Calculated properties

Within GGA-PBEsol, KAg2Sb [Cmcm] is found to have a magnetic moment of 0.00 Bohr magnetons per atom. Within r²SCAN, GaZn2CuTe4 [I-42m] is found to have a r2SCAN starting-point direct band gap of 1.10 eV. beta-TeO3 was studied in DD-r²SCANH with spin-orbit coupling, where its smallest vertical gap relative to the band gap Eg, both from DD-r2SCANH equals 0.01 eV. KCl3 [Pnma] was studied in HSE, where its magnetic moment equals 0.00 Bohr magnetons per atom. Cu11Mg4Ba3 [P-3m1] was studied in r²SCAN, where its calculated density equals 4.74 g cm⁻³, its formation energy ΔEcp relative to the most competing phases equals 30 meV per atom, its crystal binding energy relative to isolated atoms equals 3.17 eV/atom and its D(EF) equals 0.53 per eV per atom. tetragonal TiPbO3 [P4mm] was studied in r²SCAN, where its dimensionless Fröhlich parameter α (electrons) equals 2.50, its large-polaron binding energy Ep (electrons) equals 165.7 meV, its hole Fröhlich coupling constant α equals 1.60, its large hole polaron binding energy equals 106.0 meV, its clamped-ion dielectric constant ε∞ for polaron modeling equals 5.94 and its static relative permittivity εs entering the polaron model equals 40.1. Within r²SCAN, ZnNiCaSi [Cmcm] is found to have a hyperbolic bandwidth of 0.00 eV, a C* value in CIELAB colour space of 13, a CIE L* of 82, an a* of -1, a b* value of 13 and a minimum plasma energy over polarizations of 5.04 eV. AlReTh [Imma] was studied in GGA-PBEsol, where its logarithmically averaged phonon energy ħω_log equals 10.2 meV, its clean-limit London penetration depth equals 56 nm, its clean-limit coherence length equals 81 nm, its superconducting gap variation over the Fermi surface equals 66 %, its λ × mean-squared phonon energy equals 155 meV² and its μ₀H_c(0 K) equals 55 mT. Within r²SCAN, Na2SiS3 [Cmc21] is found to have a ΔHf of -1.16 eV/atom. Within r²SCAN, CuBa2LiP2 [Pnma] is found to have a calculated density of 4.60 g cm⁻³, a formation energy ΔEcp relative to the most competing phases of 14 meV per atom and a crystal binding energy relative to isolated atoms of 3.70 eV/atom. Within r²SCAN, MgCuP [Pnma] is found to have an electronic contribution to the dielectric constant of 13.28. Ra4Ba [I4/m] was studied in isotropic Eliashberg theory in r²SCAN, where its isotropic Eliashberg Tc (r2SCAN) equals 0.0 K. Mg2SrTeO6 [Cmcm] (temperature: 300) was studied in Boltzmann equation in PET-MAD, on a structure that the potential relaxed and DFT didn't, where its MLIP-BTE fraction of phonon thermal conductivity arising from intermode tunneling at room temperature equals 4 %, its fractional four-phonon scattering rate Γ4/Γ_tot of heat-carrying phonons at room temperature from the Boltzmann transport equation (BTE) using an ML interatomic potential equals 4 % and its mean free path above which phonons carry half of the heat at room temperature (Boltzmann transport, machine-learned potential) equals 24.7 nm. Within r²SCAN, Rb4BaW3O12 [P63] (remark: without LO-TO splitting) is found to have a top zone-centre optical mode of 945 1/cm. Within HSE, Ca2NH [I41/amd] is found to have a calculated energy band gap of 2.79 eV. SrPtSi3 [I4mm] was studied in GGA-PBEsol, where its logarithmically averaged phonon energy ħω_log equals 21.7 meV, its clean-limit London penetration depth equals 50 nm, its clean-limit coherence length equals 883 nm and its λ × mean-squared phonon energy equals 337 meV².